Calculated properties

rev-vdW-DF2 predicts that nitrogen interstitial in the subsurface region of Cu(111) (the most weakly bound atom of an adsorbed layer of 5.9 N atoms/nm² (3 per cell), with the others left on the surface, most stable site 2.15 to 4.3 Å deep) (remark: this method missed its lab check on pure metals; this atom moved to a lower site on the surface, so it may no longer be the most weakly bound; a whole plane shifted sideways, so it may depend on the slab's size; reference state: metastable, as a structure with two adatoms bonded lies lower) has an energy relative to adsorbed N of 0.45 eV.